* dissociation of adsorbed HCHO into adsorbed HCO and H on Ir(111): r2SCAN+rVV10//rev-vdW-DF2 (remark: the same calculation in rev-vdW-DF2 missed its lab check; the saddle is mainly another motion than the bond's breaking) transition-state energy relative to the adsorbed reactant 0.21 eV, TS energy vs. gas-phase reactant -1.12 eV